Computed values

DFT (PBEsol) predicts that ZrNbCN (space group R3m) has an E_form of -1.21 eV atom⁻¹.
HSE06 hybrid DFT predicts that MoZr₂TaP₄ (space group Pmm2) has a calculated energy gap of 0.00 eV.
optPBE-vdW gives Cd₂SrTeO₆ (space group R3̄) (remark: without LO-TO splitting) a highest Γ-point phonon frequency of 662 cm^-1.
HSE06 hybrid DFT gives Ta₂ZrN (space group P4/nmm) an electronic DOS in a window of about ±0.2 eV centered on the Fermi energy of 0.489 states/eV per atom.
DFT-LDA predicts that ordered InSe₀.₅S₀.₅ (space group Pmn2₁) has a calculated minimum vertical band gap of 1.342 eV.
HSE06 hybrid DFT predicts that In₂AuAg (space group P3̄m1) has an electronic DOS in a window of about ±0.2 eV centered on the Fermi energy of 0.369 states/eV per atom, a mean carrier speed at the Fermi energy of 11.18 10⁵ m/s, a C11 of 60.27 GPa, a C12 of 72.92 GPa, a C13 of 55.12 GPa and a C33 of 99.04 GPa.
DFT (PBEsol) gives Ti₄N₅ (space group I4/m) (remark: without LO-TO splitting) a highest Γ-point phonon frequency of 635 cm^-1.
PET-OMat-S (machine-learned potential) predicts that NbSnHf₂O₈ (space group Cmm2) has a cell volume per atom of 12.7 Å³ per atom.
RPA@PBEsol predicts that PdTi (space group P4/mmm) (remark: doubtful: it includes the strain energy of another functional's geometry) has an E_form of -0.52 eV atom⁻¹.
rVV10 gives Ru₆Hf₂B (space group Fm3̄m) an E_form of -0.38 eV atom⁻¹.
BEEF-vdW predicts that GaBNP (space group Pmc2₁) has an E_form of -0.25 eV atom⁻¹.
r2SCAN meta-GGA gives BaGeAs₂O₈ (space group C2/m) ((001) biaxial strain, ε = -2%) a lattice strain Δd/d_0 of the (001) planes of 1.120 %.
MACE-MPA-0 (machine-learned potential) predicts that Sc₂Sr₃O₅S (space group P4/mmm) has a compression modulus of 104 GPa.
r2SCAN meta-GGA predicts that ordered Sr₀.₅Ca₀.₅AuGa (space group P3̄m1) (ε_[11̄00] = +1.5%, uniaxial) has a cell volume per atom of 23.3 Å³ per atom.
r2SCAN+SOC predicts that Mn3ZnC (space group Pm-3m) has a calculated energy gap of 0.00 eV.
HISS predicts that Ga₂InSc₃N₆ (space group P3m1) has a calculated energy gap of 2.23 eV.